According to DFT (r2SCAN), A-gadolinium sesquioxide (-2.4% (10-10) biaxial strain) has a net moment of 2.8 μB per atom.

According to DFT-PBEsol, Sr2CrO2Cl2 (space group #139) (at the lattice parameters of Sr2CoO2Cl2) has a net moment of 0.6 μB per atom.

At the WC level, Pt2Rh3Au4 (space group #42) shows a net moment of 0.2 μB per atom.

According to rVV10, Cd2MnI5Cl (space group #8) (+1.5% [100] uniaxial strain) has a net moment of 0.6 μB per atom.

At the DFT (r2SCAN) level, Fe2Co (space group #164) (+3% (0001) biaxial strain) shows a net moment of 2.5 μB per atom.

According to r2SCAN+SOC, cobalt monoboride (space group #187) (at the lattice parameters of RuB) has a net moment of 0.5 μB per atom.

At the PBEsol+SOC level, VCu3 (space group #139) (at the lattice parameters of VNi3) shows a net moment of 0.3 μB per atom.

According to hybrid DFT (HSE06), manganese monotelluride (space group #36) (-2.4% (100) biaxial strain) has a net moment of 0.0 μB per atom.

At the DFT (r2SCAN) level, Mn5Al (space group #123) (remark: doubtful) shows a net moment of 1.3 μB per atom.

At the rMS-RPBEl level, GeCu2O4 (space group #70) (+2% (110) biaxial strain) shows a net moment of 0.0 μB per atom.

According to BEEF-vdW, Mn3CoSn8 (space group P422) has a net moment of 0.2 μB per atom.

According to MS1, FeC2N2S2 (space group P-1) has a net moment of 0.0 μB per atom.

According to vdW-DF-C09, WIrTiAl (space group #216) (at the lattice parameters of NbIrTiAl) has a net moment of 0.0 μB per atom.

At the BEEF-vdW level, Ba2V3O9 (space group P21) (-0.5% biaxial strain in the (001) plane) shows a net moment of 0.1 μB per atom.

According to HISS, Gd2Co2Si5Ge (space group #38) has a net moment of 1.4 μB per atom.

According to r2SCAN+rVV10, TaMoS3Te (space group #156) (remark: doubtful: a missing or small moment may come from starting with too little spin, or none) has a net moment of 0.0 μB per atom.

According to r2SCAN+rVV10, YNi (space group #221) (at the lattice parameters of YPt) has a net moment of 0.0 μB per atom.

According to OFR2, Ti2Co (space group #139) (under 4 GPa pressure) has a net moment of 0.1 μB per atom.

At the hybrid DFT (HSE06) level, NbCoNiAl (space group F-43m) (+1% uniaxial strain along [111]) shows a net moment of 0.6 μB per atom.

According to r2SCAN+D3(BJ), Ti6WO12 (space group #148) has a net moment of 0.3 μB per atom.

According to DFT (LDA), cubic lanthanum iron oxide has a net moment of 0.6 μB per atom. Experimentally, LaFeO3 (orthorhombic perovskite, Pnma) has a saturation moment per atom of 0.0088 μB (single crystal, in a saturating field, weak ferromagnetic moment of canted antiferromagnet, bulk).

At the v2-sregTM level, RuHCl6 (space group #12) (under 2 GPa pressure) shows a net moment of 0.0 μB per atom.

According to DFT (r2SCAN), CoNi2Al (space group #166) has a net moment of 0.7 μB per atom.

According to r2SCAN+rVV10, KFePb2O6 (space group #146) (remark: not the ground state) has a net moment of 0.3 μB per atom.

According to DFT (r2SCAN), L21 ScCo2Sn (-1.5% (001) biaxial strain) has a net moment of 0.3 μB per atom. When unstrained ScCo2Sn (Fm-3m) is measured, the saturation moment per atom is 0.255 μB (at 4.2 or 5 K).

At the r2SCANh level, GdSiO (space group #12) (-1% [11-20] uniaxial strain) shows a net moment of 0.0 μB per atom.

At the DFT-PBEsol level, MnAl4 (space group #229) (at the lattice parameters of MnGa4) shows a net moment of 0.0 μB per atom.

At the DFT-PBEsol level, MgMnPt2 (space group #47) (under 1.5 GPa pressure) shows a net moment of 0.0 μB per atom.

According to DFT-PBEsol, CrMo (space group #227) (at the lattice parameters of VMo) has a net moment of 0.0 μB per atom.

According to r2SCAN+rVV10, Ir2CoAl3 (space group #123) has a net moment of 0.1 μB per atom.

At the r2SCAN+D3(BJ) level, V2MoZn (space group #129) shows a net moment of 0.3 μB per atom.

According to hybrid DFT (HSE06), ZrCo2Sb2 (space group I4/mmm) has a net moment of 0.4 μB per atom.